First-principles data

When an In atom (with a share of the trapped electrons; neighbours O at 2.09, 2.16, 2.25 and 2.28 Å; nearest metal In at 2.84 Å; 1.96 Å from the defect) at an O vacancy (charge 0; the missing O was bonded to 4 In; nearest metals In at 1.4 Å, In at 2.0 Å, In at 2.4 Å, In at 2.8 Å and Zn at 3.7 Å) in amorphous In-Zn oxide (In:Zn = 2:1) is calculated with r2SCAN meta-GGA (remark: such values missed their lab check, which had only other elements; a learned potential made the glass), the ¹¹⁵In NQCC (C_Q) is -272 MHz and the asymmetry parameter of the nuclear quadrupole interaction is 0.14. When an In atom (bonded to 5 O at 2.07 to 2.19 Å) in amorphous mixed oxide of indium, gallium and zinc in the atomic proportions 2:3:1 (defect-free, quenched sample 8) is calculated with r2SCAN with semicore states (remark: such values missed their lab check, which had only other elements; a learned potential made the glass), the ¹¹⁵In NQCC (C_Q) is 208 MHz. We ran r2SCAN meta-GGA on an In atom (bonded to 5 O; 2.87 Å from the defect) at an O vacancy (charge 0; the missing O was bonded to 2 In and 2 Ga; nearest metals In at 2.0 Å, Ga at 2.0 Å, Ga at 2.4 Å, In at 2.9 Å and In at 3.4 Å) in non-crystalline In-Ga oxide of metal composition In:Ga = 1:1 (remark: such values missed their lab check, which had only other elements; a learned potential made the glass; the sign means little, as η is near 1) and found that its ¹¹⁵In NQCC (C_Q) is 222 MHz and its asymmetry parameter of the nuclear quadrupole interaction is 0.95. We ran HSE06 on r2SCAN geometries on an In atom (bonded to 5 O; to 6 O without the defect; 2.45 Å from the defect) at an O vacancy holding two H (charge 0; as two H on metals; the missing O was bonded to 2 In and 2 Zn; nearest metals Zn at 1.9 Å, In at 2.2 Å, In at 2.5 Å, Zn at 2.7 Å and Zn at 3.6 Å) in non-crystalline In-Zn oxide of metal composition In:Zn = 1:5 (remark: such values missed their lab check, which had only other elements; a learned potential made the glass) and found that its ¹¹⁵In NQCC (C_Q) is -339 MHz. When an In atom (bonded to 5 O at 2.09 to 2.38 Å) in amorphous mixed oxide of indium, gallium and zinc in the atomic proportions 3:2:1 (defect-free, quenched sample 4) is calculated with LAK on r2SCAN geometries (remark: such values missed their lab check, which had only other elements; a learned potential made the glass), the ¹¹⁵In NQCC (C_Q) is 208 MHz. When an In atom (with a share of the trapped electrons; neighbours O at 2.11, 2.16, 2.24 and 2.26 Å; nearest metal In at 2.98 Å; 3.97 Å from the defect) at interstitial H (charge -1; as a hydroxyl; nearest metals Zn at 2.7 Å, In at 2.7 Å, Zn at 2.8 Å, Zn at 3.1 Å and Zn at 3.1 Å) in non-crystalline In-Zn oxide of metal composition In:Zn = 1:2 is calculated with r2SCAN meta-GGA (remark: such values missed their lab check, which had only other elements; a learned potential made the glass; it may ionize in a larger cell; metals trap two of the electrons, and in HSE06 such forms are almost never as stable as charge +1; includes a lasting rearrangement of the glass), the ¹¹⁵In NQCC (C_Q) is 277 MHz and the asymmetry parameter of the nuclear quadrupole interaction is 0.46. We ran HSE06 on r2SCAN geometries on an In atom (with a share of the trapped electrons; neighbours O at 2.14, 2.21, 2.25, 2.35 and 2.48 Å; nearest metal In at 2.84 Å; 2.5 Å from the defect) at interstitial H (charge -1; as a hydroxyl; nearest metals In at 2.5 Å, In at 2.5 Å, Zn at 2.5 Å, In at 2.6 Å and In at 2.7 Å) in amorphous mixed oxide of indium, gallium and zinc in the atomic proportions 5:1:3 (remark: such values missed their lab check, which had only other elements; a learned potential made the glass; it may ionize in a larger cell; metals trap two of the electrons, and in HSE06 such forms are almost never as stable as charge +1; includes a lasting rearrangement of the glass) and found that its ¹¹⁵In NQCC (C_Q) is -156 MHz and its asymmetry parameter of the nuclear quadrupole interaction is 0.70. We ran r2SCAN with semicore states on an In atom (bonded to 6 O at 2.12 to 2.30 Å) in amorphous In-Ga-Zn oxide (In:Ga:Zn = 3:1:1) (defect-free, quenched sample 7) (remark: such values missed their lab check, which had only other elements; a learned potential made the glass) and found that its ¹¹⁵In NQCC (C_Q) is 242 MHz. When an In atom (neighbours O at 2.06, 2.13, 2.14 and 2.32 Å; H at 1.95 Å; nearest metal In at 3.33 Å; 1.95 Å from the defect) at interstitial H (charge -1; as H on metal; nearest metals In at 2.0 Å, In at 2.1 Å, In at 2.1 Å, In at 2.4 Å and In at 4.0 Å) in non-crystalline In-Ga oxide of metal composition In:Ga = 3:1 is calculated with LAK on r2SCAN geometries (remark: such values missed their lab check, which had only other elements; a learned potential made the glass; usually not the lowest form at this charge; the sign means little, as η is near 1), the ¹¹⁵In NQCC (C_Q) is -342 MHz and the asymmetry parameter of the nuclear quadrupole interaction is 0.91. We ran HSE06 on r2SCAN geometries on an In atom (bonded to 4 O; 2.78 Å from the defect) at interstitial H (charge -1; as H on metal; nearest metals Zn at 1.6 Å, Ga at 1.8 Å, In at 2.8 Å, In at 3.1 Å and In at 3.3 Å) in amorphous mixed oxide of indium, gallium and zinc in the atomic proportions 2:1:2 (remark: such values missed their lab check, which had only other elements; a learned potential made the glass; usually not the lowest form at this charge) and found that its ¹¹⁵In NQCC (C_Q) is 197 MHz. We ran LAK on r2SCAN geometries on an In atom (bonded to 5 O; 2.50 Å from the defect) at interstitial H (charge -1; as a hydroxyl; nearest metals Ga at 2.3 Å, In at 2.5 Å, In at 2.5 Å, In at 2.8 Å and Ga at 3.1 Å) in amorphous In-Ga oxide (In:Ga = 1:2) (remark: such values missed their lab check, which had only other elements; a learned potential made the glass; metals trap two of the electrons, and in HSE06 such forms are almost never as stable as charge +1; includes a lasting rearrangement of the glass) and found that its ¹¹⁵In NQCC (C_Q) is 212 MHz. We ran HSE06 on r2SCAN geometries on an In atom (with a share of the trapped electrons; neighbours O at 2.12, 2.16, 2.29 and 2.34 Å; nearest metal In at 3.02 Å; 2.07 Å from the defect) at an O vacancy holding one H (charge -1; as H on metal; the missing O was bonded to 2 In and 1 Ga; nearest metals In at 2.0 Å, In at 2.1 Å, Ga at 2.1 Å, Zn at 2.7 Å and Zn at 3.2 Å) in amorphous mixed oxide of indium, gallium and zinc in the atomic proportions 2:1:1 (remark: such values missed their lab check, which had only other elements; a learned potential made the glass; it may ionize in a larger cell; metals trap two of the electrons, and in HSE06 such forms are almost never as stable as charge +1) and found that its ¹¹⁵In NQCC (C_Q) is 265 MHz and its asymmetry parameter of the nuclear quadrupole interaction is 0.47. When an In atom (bonded to 6 O; 3.85 Å from the defect) at an O vacancy with one H 3.6 Å away (charge -1; as H on metal; the missing O was bonded to 3 In and 1 Ga; the metals nearest to the vacant site are Zn at 1.5 Å, Ga at 1.6 Å, In at 2.5 Å, Zn at 2.8 Å and Zn at 3.5 Å) in amorphous In-Ga-Zn oxide (In:Ga:Zn = 3:1:2) is calculated with r2SCAN meta-GGA (remark: such values missed their lab check, which had only other elements; a learned potential made the glass; it may ionize in a larger cell; metals trap two of the electrons, and in HSE06 such forms are almost never as stable as charge +1), the ¹¹⁵In NQCC (C_Q) is -249 MHz and the asymmetry parameter of the nuclear quadrupole interaction is 0.51. When an In atom (bonded to 6 O at 2.07 to 2.39 Å) in amorphous mixed oxide of indium, gallium and zinc in the atomic proportions 10:1:1 (defect-free, quenched sample 5) is calculated with r2SCAN with semicore states (remark: such values missed their lab check, which had only other elements; a learned potential made the glass), the ¹¹⁵In NQCC (C_Q) is -141 MHz. We ran r2SCAN with semicore states on an In atom (bonded to 6 O at 2.09 to 2.40 Å) in amorphous In-Ga-Zn oxide (In:Ga:Zn = 5:1:6) (defect-free, quenched sample 7) (remark: such values missed their lab check, which had only other elements; a learned potential made the glass) and found that its ¹¹⁵In NQCC (C_Q) is -133 MHz. We ran r2SCAN meta-GGA on an In atom (bonded to 5 O; 2.74 Å from the defect) at an O vacancy holding two H (charge +2; as one H on metal and a hydroxyl; the missing O was bonded to 1 In, 1 Ga and 2 Zn; nearest metals Ga at 1.9 Å, Zn at 2.0 Å, In at 2.6 Å, Ga at 3.3 Å and Zn at 3.5 Å) in amorphous mixed oxide of indium, gallium and zinc in the atomic proportions 1:1:4 (remark: such values missed their lab check, which had only other elements; a learned potential made the glass; the structure isn't a minimum in HSE06) and found that its ¹¹⁵In NQCC (C_Q) is 275 MHz and its asymmetry parameter of the nuclear quadrupole interaction is 0.08. When an In atom (bonded to 5 O; to 6 O without the defect; 2.45 Å from the defect) at an O vacancy (charge 0; the missing O was bonded to 1 In, 1 Ga and 1 Zn; nearest metals Ga at 1.7 Å, Zn at 1.9 Å, In at 2.4 Å, Zn at 3.0 Å and Zn at 3.5 Å) in amorphous mixed oxide of indium, gallium and zinc in the atomic proportions 4:2:3 is calculated with HSE06 on r2SCAN geometries (remark: such values missed their lab check, which had only other elements; a learned potential made the glass), the ¹¹⁵In NQCC (C_Q) is -168 MHz. We ran LAK on r2SCAN geometries on an In atom (bonded to 6 O at 2.10 to 2.37 Å) in non-crystalline In2O3 (defect-free, quenched sample 5) (remark: such values missed their lab check, which had only other elements; a learned potential made the glass; the sign means little, as η is near 1) and found that its ¹¹⁵In NQCC (C_Q) is 187 MHz. When an In atom (bonded to 6 O at 2.08 to 2.26 Å) in non-crystalline In-Zn oxide of metal composition In:Zn = 1:1 (defect-free, quenched sample 5) is calculated with r2SCAN with semicore states (remark: such values missed their lab check, which had only other elements; a learned potential made the glass), the ¹¹⁵In NQCC (C_Q) is -203 MHz. We ran HSE06 on r2SCAN geometries on an In atom (bonded to 7 O; to 6 O without the defect; 3.19 Å from the defect) at an O vacancy with one H 3.7 Å away (charge -1; as H on metal; the missing O was bonded to 3 In; the metals nearest to the vacant site are In at 1.9 Å, In at 2.0 Å, In at 2.4 Å, In at 2.7 Å and Zn at 4.0 Å) in non-crystalline In-Zn oxide of metal composition In:Zn = 5:1 (remark: such values missed their lab check, which had only other elements; a learned potential made the glass; the structure isn't a minimum in HSE06; it may ionize in a larger cell; metals trap two of the electrons, and in HSE06 such forms are almost never as stable as charge +1) and found that its ¹¹⁵In NQCC (C_Q) is 222 MHz. We ran r2SCAN with semicore states on an In atom (bonded to 6 O at 2.06 to 2.44 Å) in non-crystalline In-Ga oxide of metal composition In:Ga = 2:1 (defect-free, quenched sample 7) (remark: such values missed their lab check, which had only other elements; a learned potential made the glass) and found that its ¹¹⁵In NQCC (C_Q) is -210 MHz. We ran r2SCAN meta-GGA on an In atom (with a share of the trapped electrons; neighbours O at 2.17, 2.22 and 2.23 Å; nearest metal Zn at 2.58 Å; 1.42 Å from the defect) at an O vacancy with one H 2.7 Å away (charge -1; as H on metal; the missing O was bonded to 1 In and 3 Zn; the metals nearest to the vacant site are In at 1.4 Å, Zn at 2.2 Å, Zn at 2.4 Å, Zn at 3.0 Å and In at 3.2 Å) in non-crystalline InGaZnO4 (remark: such values missed their lab check, which had only other elements; a learned potential made the glass; metals trap two of the electrons, and in HSE06 such forms are almost never as stable as charge +1; includes a lasting rearrangement of the glass) and found that its ¹¹⁵In NQCC (C_Q) is -284 MHz and its asymmetry parameter of the nuclear quadrupole interaction is 0.45. When an In atom (neighbours O at 2.16, 2.22, 2.27, 2.32 and 2.49 Å; H at 1.78 Å; nearest metal Zn at 3.15 Å; 1.78 Å from the defect) at two interstitial H from a split H2 (charge 0; as one H on metal and a hydroxyl; the metals nearest to either H are In at 1.8 Å, In at 2.6 Å, In at 2.6 Å, In at 2.6 Å and In at 2.7 Å) in amorphous mixed oxide of indium, gallium and zinc in the atomic proportions 4:1:1 is calculated with LAK on r2SCAN geometries (remark: such values missed their lab check, which had only other elements; a learned potential made the glass), the ¹¹⁵In NQCC (C_Q) is -350 MHz and the asymmetry parameter of the nuclear quadrupole interaction is 0.34. When an In atom (bonded to 5 O at 2.10 to 2.12 Å) in non-crystalline In-Zn oxide of metal composition In:Zn = 1:3 (defect-free, quenched sample 5) is calculated with r2SCAN with semicore states (remark: such values missed their lab check, which had only other elements; a learned potential made the glass), the ¹¹⁵In NQCC (C_Q) is 194 MHz.